Computed values

1. zirconium nickel germanide (ZrNi2Ge2) (space group P4/nmm): r²SCAN first-neighbor distance r(Ni–Ge) 2.27 Å, first-neighbor distance r(Zr–Ge) 2.90 Å